Simulation summary

According to DFT-PBEsol, Cu(111) with W in a quarter of its top layer (remark: the added element's arrangement is assumed) has a d-band center εd (top-layer Cu, vs. EF) of -3.04 eV and a d-band center εd (top-layer W, vs. EF) of -0.66 eV.
At the r2SCAN-D4//ωB97X-D3(BJ) level, gaseous Zr(NEtMe) (name: (ethylmethylamido)zirconium) (remark: a ground state's spin is unsure) shows a ΔE_elec (quartet − doublet) of -0.09 eV.
At the RPBE//rev-vdW-DF2 level, *HCN → *CH + *N over W(110) shows a forward barrier Ea,fwd, referenced to the adsorbed reactant of 0.98 eV and a transition-state energy relative to the gas-phase reactant of -1.89 eV.
According to r2SCAN+rVV10, a full inhibitor layer of HCOOH (bound by HCOOH + OH* → CHO2* + H2O) on methylated a-SiO2 (SiOCH model) with 2.8 Si-CH3 and 1.4 OH per nm² (surface cell area 1.45 nm², 1.4 molecules nm⁻²) (remark: another form might fill its gaps; one patch of a glass that a learned potential made; the full layer is unfavourable at 200 °C and 100 Pa; the slab may have a lower form) has a maximum pinhole diameter after loss of the most weakly bound molecule of 12.3 Å, a projected vdW area of the molecules per unit surface area, overlaps counted once of 0.18, a diameter of the largest gap in the layer of 9.2 Å and a mean top-atom height of the adsorbed molecules above the surface of 1.1 Å.
At the ωB97M-V/SMD//B3LYP-D4 with 12 explicit outer waters plus a DLPNO-CCSD(T) correction found without them level, Cu(H2O)4+ + NO2- = Cu(NO2)(H2O)3 + H2O (aqueous) (ligand, in any protonation state: nitrite) (remark: the same calculation in ωB97M-V/SMD missed its lab check; the method's mean absolute error on like measurements is 2.3 log units) shows a log₁₀ K_bind (25 °C) of 4.8.
At the DFT-r2SCAN level, Al on Si's site with added H near the interface of nitrided SiO2 on the polar faces of 4H-SiC (3.1 Å into the 4H-SiC from interface 1, the Si face, (0001), of 4H-SiC against nitrided SiO2) (remark: one site in one model; not checked against measurements) shows a binding energy (positive if bound) relative to interstitial H 4.9 Å into the 4H-SiC (Fermi level at the VBM of 4H-SiC) of 1.70 eV, a binding energy (positive if bound) relative to interstitial H 4.9 Å into the 4H-SiC (Fermi level at mid-gap of 4H-SiC) of 1.70 eV and a binding energy (positive if bound) relative to interstitial H 4.9 Å into the 4H-SiC (Fermi level at the CBM of 4H-SiC) of -0.74 eV.
According to DFT-r2SCAN, an O atom (neighbours Ga at 1.81 Å (which has 3 O), Zn at 1.97 Å (4 O), Zn at 1.99 Å (4 O); 2.62 Å from the defect) at an O vacancy (charge +1; the missing O was bonded to 2 Ga and 1 Zn; nearest metals Ga at 1.8 Å, Ga at 1.8 Å, Zn at 2.2 Å, Ga at 3.2 Å and In at 3.4 Å) in amorphous InGaZnO4 of low density (5.24 g/cm³) (remark: not checked against measurements; a learned potential made the glass; this form is never the stable one in HSE06) has a Fermi contact coupling A_iso of ¹⁷O of -59.4 MHz, a principal ¹⁷O HFCC (smallest in magnitude) of -46.2 MHz, a ¹⁷O HFC tensor principal value of intermediate magnitude of -46.8 MHz and a principal ¹⁷O hyperfine coupling constant of largest magnitude of -85.3 MHz.
According to ωB97X-D3(BJ), the transition state of the gas-phase ligand exchange Pt(acac)2 + AlCl3 → Pt(acac)Cl + Al(acac)Cl2 (singlet path; acac: acetylacetonate) has a length of the forming Al–O bond of 1.87 Å and a Mayer bond order of the developing aluminum–oxygen bond of 0.64.